First-principles data

* CsNaZnS2 (C2/c, no. 15), +1.5% uniaxial strain along [100]: DFT (PBEsol) electron effective mass m* 0.25 m₀
* MgMn3Te4 (P-43m, no. 215): DFT (r2SCAN) (remark: not the ground state) electron effective mass m* 2.37 m₀
* NiGaGe2O6 (R3, no. 146): DFT (PBEsol) average volume per atom 9.9 Å3/atom
* SrMnSn3 (Pm-3m, no. 221): PBEsol+DMFT (remark: not the ground state) largest local d moment surviving at long times in the paramagnet 3.347 μB, highest instantaneous on-site magnetic moment of the d electrons 3.581 μB
* C2F6Hg2O6S2 (P-1, no. 2), at 1.5 GPa: HSE06+D3 length of lattice vector a 5.033 Å, b-axis length 5.210 Å, unit cell dimension c 9.632 Å, crystallographic density Dx 4.664 g/cm^3, mean NN distance 1.473 Å
* KVBr6 (F-43m, no. 216): HSEsol calculated minimum direct energy gap 1.255 eV, median photon energy hν for optical transitions 2.441 eV
* Mg2HgZnTe4 (R3m, no. 160): DFT (PBEsol) hole effective mass mh* harmonically averaged over directions 0.171 m₀, G_Hill 14.04 GPa, modulus of elasticity (Hill average) 37.74 GPa, c11 62.29 GPa, c12 29.63 GPa
* Mn2Fe5Ga (I4/mmm, no. 139): DFT (PBEsol) average volume per atom 10.9 Å3/atom